According to DD-PBE0 on HSE06 geometries, the phosphorus-phosphorus pair (P_In–P_In) in InP (charge -1, spin 1/2, about C1 symmetry, nucleus: P with 3 In at 2.54 to 2.56 Å and 1 P at 2.70 Å, 2.7 Å from the atom with the most spin) (remark: this charge is never the stable one) has a net spin on the atom (in its Voronoi cell) of 0.177 electrons.
According to PBEsol on HSE06 geometries, the silicon-silicon pair (Si_Hf–Si_Hf) in monoclinic HfO2 in P2_1/c (charge +1, spin 1/2, about C1 symmetry, nucleus: Si with 4 O at 1.65 to 1.71 Å, part of the defect, 3.2 Å from the atom with the most spin) has a net spin on the atom (in its Voronoi cell) of 0.000 electrons.
According to PBEsol on HSE06 geometries, manganese at the titanium position (Mn_Ti) in rutile TiO2 in P4_2/mnm (charge 0, spin 3/2, about D2h symmetry, nucleus: Mn with 6 O at 1.90 to 1.93 Å, part of the defect and with the most spin) has a net spin on the atom (in its Voronoi cell) of 2.653 electrons.
According to r²SCAN on HSE06 geometries, the scandium-titanium pair (Sc_Si–Ti_Si) in 4H-SiC in P6_3mc (4H polytype, charge 0, spin 1/2, on the quasi-cubic site of Si and the quasi-cubic site of Si, about C1 symmetry, nucleus: Sc with 4 C at 2.08 to 2.17 Å, part of the defect, 2.17 Å from the atom with the most spin) has a net spin on the atom (in its Voronoi cell) of 0.100 electrons.
At the r²SCAN on HSE06 geometries level, Cl on O's site next to interstitial F in monoclinic ZrO2 in P21/c (charge -1, spin 1/2, on the O site with 3 Zr at a mean 2.09 Å, about C1 symmetry, nucleus: Zr with 7 O at 2.05 to 2.28 Å, 5.63 Å from the atom with the most spin) shows a net spin on the atom (in its Voronoi cell) of 0.004 electrons.
According to r²SCAN on HSE06 geometries, F on O's site next to Zr on Al's site in alpha-Al2O3 in R-3c (charge +1, spin 1/2, about C1 symmetry, nucleus: F with 2 Al at 1.79 to 1.98 Å and 1 Zr at 2.12 Å, part of the defect, 2.12 Å from the atom with the most spin) has a net spin on the atom (in its Voronoi cell) of 0.079 electrons.
At the HSE06 level, a pair made of a substitutional gold atom and vanadium at an interstitial site in Si (charge 0, spin 1, about C3v symmetry, nucleus: Au with 4 Si at 2.34 to 2.44 Å and 1 V at 2.58 Å, part of the defect, 2.58 Å from the atom with the most spin) shows a net spin on the atom (in its Voronoi cell) of -0.135 electrons, a net s spin on the atom (in its PAW sphere) of -0.007 electrons and a net p spin on the atom (in its PAW sphere) of -0.085 electrons.
According to HSE06, tungsten at the hafnium position (W_Hf) in HfZrO4 in Pc (polar orthorhombic phase, Hf and Zr in alternate (001) planes, charge 0, spin 1, about C1 symmetry, nucleus: Hf with 7 O at 2.03 to 2.26 Å, 3.5 Å from the atom with the most spin) has a net spin on the atom (in its Voronoi cell) of 0.003 electrons and a net d spin on the atom (in its PAW sphere) of 0.003 electrons.
At the DD-PBE0 on HSE06 geometries level, the magnesium-silicon pair (Mg_B–Si_B) in hexagonal BN (at the measured lattice, charge +1, spin 1/2, about C1 symmetry, nucleus: Si with 4 N at 1.63 to 1.99 Å, part of the defect, 4.05 Å from the atom with the most spin) shows a net spin on the atom (in its Voronoi cell) of 0.009 electrons.
At the PBEsol on HSE06 geometries level, gold at the tin position (Au_Sn) in cassiterite (SnO2) (charge 0, spin 1/2, about C2h symmetry, nucleus: Au with 6 O at 2.01 to 2.20 Å, part of the defect and with the most spin) shows a net spin on the atom (in its Voronoi cell) of 0.388 electrons.
According to PBEsol on HSE06 geometries, Si on Hf's site next to Y on Hf's site in HfSiO4 in I41/amd (charge 0, spin 1/2, about Cs symmetry, nucleus: Si with 4 O at 1.59 to 1.70 Å, 1.7 Å from the atom with the most spin) (remark: a lower, rearranged state exists) has a net spin on the atom (in its Voronoi cell) of -0.006 electrons.
At the DD-PBE0 on HSE06 geometries level, the silicon-vacancy pair (Si_Y–V_Y) in cubic Y2O3 (charge -1, spin 1/2, on the Y site with 6 O at a mean 2.28 Å and the Y site with 6 O at a mean 2.28 Å, about C1 symmetry, nucleus: Y with 6 O at 2.20 to 2.55 Å, 2.21 Å from the atom with the most spin) (remark: this charge is never the stable one) shows a net spin on the atom (in its Voronoi cell) of -0.006 electrons.